## monoclinic HfO2 (P21/c), Lu on Hf's site next to interstitial Cu
HSE06 results
net spin moment at charge +2: 0 μ_B
net spin moment at charge +1: 1 μ_B
net spin moment at charge 0: 0 μ_B
net spin moment at charge -2: 0 μ_B